Ir3Mn3Mo3Si2Ge (space group Imm2) by DFT-r2SCAN (remark: doubtful) => net moment 0.5 μB/atom
Ti-Pd-Ag compound Ti3PdAg2 (space group P4/mmm) by PET-OMat-S (machine-learned potential) => energy of formation -0.1 eV/atom
Ta-V-Al compound TaVAl (space group Imma) by MACE-MPA-0 (machine-learned potential) (remark: without LO-TO splitting) => top optical phonon 441 cm-1
BaSr3Mg2Sb4 (barium strontium magnesium antimonide) (space group Cm) by MACE-MPA-0 (machine-learned potential) => volume 36 Å³/atom
La-Ti-Rh-Zn compound LaTiRh2Zn (space group I-4m2) by DFT-r2SCAN (remark: without LO-TO splitting) => top optical phonon 252 cm-1
W-Rh compound WRh (space group Pmma), -1.2% biaxial strain in the (010) plane by optB88-vdW => density of states within about 0.2 eV of the Fermi level 0.713 states/eV per atom, mean Fermi velocity 5.292 10⁵ m/s
CuSrBaO2Se (space group I4/mmm) by DFT-PBEsol => density of states within about 0.4 eV of the Fermi level 0.345 states/eV per atom
Ga3InSbAs3 (space group Pm) by DFT-HSE06 => energy of formation -0.4 eV/atom